amorphous 3:1:1 indium-gallium-zinc oxide, In atom (bonded to 5 O at 2.08 to 2.23 Å), quenched, defect-free, sample ID 7
functional: r2SCAN with semicore states
remark: such values missed their lab check, which had only other elements; a learned potential made the glass; the sign means little, as η is near 1
C_Q(¹¹⁵In): 177 MHz